{"formula": "chalcopyrite TlCuTe₂", "xc": "rMS-RPBEl", "electronic density of states near the Fermi level (within about 0.2 eV) [states/eV per atom]": 0.110}
{"formula": "Al₂K₂Po₃Te", "sg": "Fmm2, no. 42", "xc": "MS1", "E_f [eV atom⁻¹]": -0.6}
{"formula": "Si3C", "sg": "P3m1", "case": "at 12 GPa", "xc": "HSE06", "calculated band-gap energy [eV]": 0.0}
{"formula": "IrLaCa", "sg": "I4mm, no. 107", "xc": "HSE06", "calculated band-gap energy [eV]": 0.0}
{"formula": "Al₃Cu₂Co", "sg": "C2/m, no. 12", "xc": "HSEsol", "electronic density of states near the Fermi level (within about 0.4 eV) [states/eV per atom]": 0.266}
{"formula": "MgSr₃O", "sg": "Pm3̄m, no. 221", "xc": "SevenNet-0 (machine-learned potential)", "bulk elastic modulus [GPa]": 36}
{"formula": "GaZn₂Rh₄Hf", "sg": "P4/mmm, no. 123", "xc": "HSE06", "elastic constant C33 [GPa]": 309.3, "elastic constant C44 [GPa]": 100.5, "VRH Poisson's ratio": 0.299, "v_L (polycrystal) [km/s]": 5.302, "shear sound speed (polycrystalline) [km/s]": 2.838, "elastic Debye temperature θ_D [K]": 389.6}
{"formula": "Bi₂SrBaO₂Se₃", "sg": "Cm, no. 8", "xc": "LDA", "cell volume per atom [Å³ per atom]": 25}
{"formula": "TlCuI₄", "sg": "I4̄, no. 82", "xc": "WC", "remark": "doubtful: it includes the strain energy of another functional's geometry", "E_f [eV atom⁻¹]": -0.4}
{"formula": "Pt₂Na₄S₂TeSe", "sg": "Cm, no. 8", "xc": "r²SCAN", "hole eff. mass (directional harmonic avg.) [m_e]": 0.947}
{"formula": "Cs₂H₄AsP", "sg": "Imm2, no. 44", "xc": "r2SCAN+D3(BJ)", "effective mass of electrons [m_e]": 0.86}
{"formula": "Ta2NbIn", "sg": "P4/mmm", "xc": "PBEsol", "bulk elastic modulus [GPa]": 163}
{"formula": "In₅Ga₂P₃Bi₄", "sg": "R3m, no. 160", "xc": "r²SCAN", "electronic density of states near the Fermi level (within about 0.4 eV) [states/eV per atom]": 0.160}
{"formula": "Zn₃Pd₂Sc", "sg": "P4mm, no. 99", "xc": "PBEsol", "E_f [eV atom⁻¹]": -0.5}
{"formula": "Ag₃SbS₂TeSe", "sg": "P1, no. 1", "xc": "optPBE-vdW", "cell volume per atom [Å³ per atom]": 27}
{"formula": "ZnHgSi₂P₄", "sg": "I4̄, no. 82", "xc": "PBEsol", "calculated band-gap energy [eV]": 1.5}
{"formula": "Sc3Se2S2", "sg": "C2/m", "case": "+2% biaxial strain in the (001) plane", "xc": "MS-PBEl", "electronic density of states near the Fermi level (within about 0.2 eV) [states/eV per atom]": 0.302}
{"formula": "Sc2GaAlN4", "sg": "P4/mmm", "xc": "HSE06", "lattice parameter along the a axis [Å]": 3.068, "c-axis length [Å]": 8.709, "crystal density [g cm⁻³]": 4.915, "average nearest-neighbor distance [Å]": 2.137, "shortest Sc–neighbor distance in the first coordination shell [Å]": 2.147, "first-shell Sc bond distance (max.) [Å]": 2.207}
{"formula": "AlGaAg₂O₄", "sg": "I4̄, no. 82", "xc": "TPSS", "remark": "doubtful: it includes the strain energy of another functional's geometry", "E_f [eV atom⁻¹]": -1.5}
{"formula": "AgHf₃", "sg": "P4/mmm, no. 123", "xc": "HSE12s", "bulk elastic modulus [GPa]": 107}
{"formula": "AuAsCO", "sg": "P2₁/m, no. 11", "case": "cell parameters taken from AgAsCO", "xc": "LDA", "calculated band-gap energy [eV]": 0.0}
{"formula": "berndtite (SnS₂)", "sg": "P3̄m1, no. 164", "case": "+2.4% [0001]/[112̄0] shear strain", "xc": "r2SCAN+D3(BJ)", "average nearest-neighbor distance [Å]": 2.565, "shortest Sn–neighbor distance in the first coordination shell [Å]": 2.565, "first-shell Sn bond distance (max.) [Å]": 2.572}
{"formula": "Al₂GaScN₄", "sg": "P2/m, no. 10", "xc": "optB88-vdW", "calculated band-gap energy [eV]": 1.6}
{"formula": "AlZrSc₂C", "sg": "P4/mmm, no. 123", "xc": "PBEsol", "lowest Γ-point phonon frequency excluding acoustic modes (imaginary reported as negative) [cm^-1]": 191.3, "phonon-limited in-plane resistivity ρ_ab at 300 K [uOhm cm]": 29.32, "ρ_c (phonon-limited, 300 K) [uOhm cm]": 20.51, "λ_e-ph": 0.208, "mean free path of electrons at 300 K [nm]": 8.461}
{"formula": "AlAsO4", "sg": "I41/amd", "xc": "PBEsol", "lowest Γ-point phonon frequency excluding acoustic modes (imaginary reported as negative) [cm^-1]": -139.3, "one-third of the trace of the high-frequency dielectric tensor": 3.852, "polarization-averaged long-wavelength refractive index": 1.963, "extraordinary minus ordinary refractive index": 0.219, "measured": "AlAsO4 (trigonal, P3121): refractive index = 1.596 (at 589.6 nm)"}
{"formula": "V2Al3", "sg": "P4/m", "xc": "PBEsol", "remark": "without LO-TO splitting", "ω_max(Γ) [cm^-1]": 384}
{"formula": "W2MoS5Se", "sg": "Cm", "xc": "SCAN+rVV10", "remark": "doubtful", "effective mass of electrons [m_e]": 0.62}
{"formula": "Ag3AuTeSe", "sg": "R3", "case": "-1.6% biaxial strain in the (0001) plane", "xc": "M08-HX", "calculated band-gap energy [eV]": 3.6}
{"formula": "Ca₃Sb₂S₄Te₂", "sg": "R3̄m, no. 166", "xc": "BEEF-vdW", "cell volume per atom [Å³ per atom]": 28}
{"formula": "NiCaSi₂", "sg": "R3̄m, no. 166", "xc": "MACE-MPA-0 (machine-learned potential)", "lowest Γ-point phonon frequency excluding acoustic modes (imaginary reported as negative) [cm^-1]": 148.8}
{"formula": "V₂Ni₂ZnO₈", "sg": "Cmce, no. 64", "xc": "PBEsol+SOC", "maximum local spin moment [μ_B]": 1.510, "maximum magnitude of the site-projected orbital moment [μ_B]": 0.145}
{"formula": "TiMgF₆", "sg": "Fm3̄m, no. 225", "xc": "LDA", "VRH Poisson's ratio": 0.291, "v_L (polycrystal) [km/s]": 7.436, "shear sound speed (polycrystalline) [km/s]": 4.040, "elastic Debye temperature θ_D [K]": 561.3}